Formula & Symmetry & Case & Method & Electronic density of states near the Fermi level (within about 0.4 eV) [states/eV per atom] \\
\hline
W4MoC5 & P-6m2 & Nb substituting for W (site 1 of 2), 1 in 16 & BEEF-vdW & 0.213 \\